Simulation summary

When the neutral v_Mg defect in Mg2Ga9Al (space group P4/mmm) (periodic cell with 24 atoms) is calculated with vdW-DF2, the density of electronic states g(E) within roughly 0.4 eV on either side of the Fermi level is 0.386 states/eV per atom. When the neutral Te_In defect (site 1 of 2) in NiIn2Te4 (space group I-4) (relative to the pure elements, supercell of 35 atoms) is calculated with r²SCAN, the formation energy E_f is 1.61 eV. When a (100) slab of SrMgAu5 (space group I-4m2) (7.1 Å thick layer) is calculated with r²SCAN+SOC, the work function φ is 4.41 eV. When a (100) slab of SFMO (space group I4/m) (11.0 Å thick layer) is calculated with r²SCAN (remark: doubtful), the mean NN distance is 1.999 Å, the separation of the film's two opposite outermost atomic planes is 11.00 Å and the separation of the closest pair of atoms is 1.754 Å.